Calculated properties

formula, space group, system, theory, remark, net magnetic moment [μB per atom], expt.
Zr6Fe16GeSi6, Fm-3m, -, GGA-PBE, -, 0.2, -
ScBi₂FeO₆, R3, (0001) plane strained biaxially by +0.5%, GGA-PBEsol, -, 0.5, -
MgFe2O4, I41/amd, +1.6% biaxial strain in the (100) plane, GGA-PBEsol, -, 0.0, "unstrained MgFe2O4 (spinel, Fd-3m): saturation moment per atom = 0.157 μB (extrapolated to 0 K)"
Na₂MnSi₂O₆, Fdd2, -, PBE+U, -, 0.5, -
FeSb₂ (iron diantimonide), Pnnm, in the unit cell of RuSb₂, GGA-PBE, -, 0.3, -
NaNiTe₂, C2/c, -, GGA-PBE, -, 0.1, -
FeCo₂Ni, P3m1, in the unit cell of IrCo₂Ni, r²SCAN, -, 1.8, -
MgMnSSe, Pmm2, in the unit cell of MgZnSSe, TPSS, -, 1.2, -
LaFeO₂S, P4/mmm, -, WC, -, 0.7, -
InGaCuO₄, R3m, uniaxial [0001] strain of +2%, PW91, -, 0.1, -
Ba₈EuB₆N₁₂, Pm3̄m, -, PBE+U, -, 0.3, -
Ba2HfRuO6, P4/mmm, +1.6% biaxial strain in the (001) plane, LAK, not the ground state, 0.2, -